First-principles data

## La-Co-In compound LaCoIn₅ (P4/mmm)
vdW-DF-cx results
mean density of states in a window of roughly ±0.4 eV centred on E_F: 0.489 states/eV per atom